Calculated properties

Task: estimate the ab initio molecular dynamics (r²SCAN, at a learned potential's melting point) result for Ti3Ge2 in P4/mbm.
Answer: density of the melt at the calculated melting point, by ab initio dynamics 5.24 g/cm³, mean diffusion coefficient of the melt's atoms at the calculated melting point, by ab initio dynamics 1.3 10⁻⁵ cm²/s and density of states at the Fermi level of the melt at the calculated melting point, by ab initio dynamics 0.86 per eV and atom